DFT results

crystal  space group  case  method  work function Φ [eV]
tetragonal ScHfSn (100) surface  P4/nmm  8.4 Å film  HISS  3.89
rhombohedral BaNiCu<sub>2</sub> (11-20) surface  R3m  4.2 Å film  MS0  3.26
tetragonal Al<sub>8</sub>Si (101) surface  I4/mmm  7.2 Å film  GGA-PBEsol  4.23
rhombohedral Pt<sub>2</sub>PdGe<sub>4</sub> (11-20) surface  R-3m  9.9 Å film  HSE  4.72